DFT results

Compound; Symmetry; System; Functional; Remark; Result
Ag2FCl; P4/mmm; -; LAK; -; hole eff. mass (directional harmonic avg.) 0.732 mₑ
Be3MgS2Se2; R3m; -; DFT (PBEsol); -; hole eff. mass (directional harmonic avg.) 0.560 mₑ
SnSiO4; P21; under biaxial strain of +0.5% in the (010) plane; DFT (PBE); doubtful; hole eff. mass (directional harmonic avg.) 4.395 mₑ
GaAlBP3; P3m1; -; DFT (PBEsol); -; "hole eff. mass (directional harmonic avg.) 0.274 mₑ; Hill-averaged shear modulus GH 59.99 GPa; Hill-averaged Young's modulus 149.8 GPa; elastic stiffness constant C11 173.8 GPa; elastic stiffness constant C12 52.04 GPa"
RbBaI3; Pnma; lattice fixed to that of RbPbI3; RPBE; doubtful; hole eff. mass (directional harmonic avg.) 1.242 mₑ
Pb4SSeTe2; Pmm2; +1.6% biaxial strain in the (001) plane; optB86b-vdW; -; hole eff. mass (directional harmonic avg.) 0.135 mₑ
CsH2PO4; P21/m; +2.25% shear strain between [001] and [010]; LAK; doubtful; hole eff. mass (directional harmonic avg.) 5.501 mₑ
MgS; P63mc; under biaxial strain of +2% in the (0001) plane; DFT (PBEsol); -; "hole eff. mass (directional harmonic avg.) 0.643 mₑ; elastic strain energy 5.418 meV/atom; ⟨σ∥⟩ (tension positive) 1.899 GPa"
Ba3HfZr2O9; P4/mmm; -; DFT (PBEsol); doubtful; hole eff. mass (directional harmonic avg.) 1.122 mₑ
In2BiSe4; P4/nnc; -; DFT (PBEsol); -; hole eff. mass (directional harmonic avg.) 0.650 mₑ
Ba2ZrTiO6; P4/mmm; -; r2SCAN meta-GGA; doubtful; hole eff. mass (directional harmonic avg.) 1.300 mₑ
GaAlBN3; P3m1; -; DFT (PBE); -; hole eff. mass (directional harmonic avg.) 0.575 mₑ
Mg2SSe; P4/mmm; uniaxial strain ∥ [110]: +0.75%; r2SCAN meta-GGA; -; "hole eff. mass (directional harmonic avg.) 0.458 mₑ; elastic strain energy 0.365 meV/atom; applied uniaxial stress (σ > 0 for tension) 0.855 GPa"
SrPbSn2O6; Pmm2; -; DFT (PBEsol); doubtful; hole eff. mass (directional harmonic avg.) 1.637 mₑ
InGa3Se3S; P3m1; under biaxial strain of +2% in the (0001) plane; DFT (PBEsol); doubtful: the gap is so narrow that the bands may be inverted; hole eff. mass (directional harmonic avg.) 0.152 mₑ
CO2; P6222; P = 3 GPa; mBJ; doubtful; hole eff. mass (directional harmonic avg.) 2.323 mₑ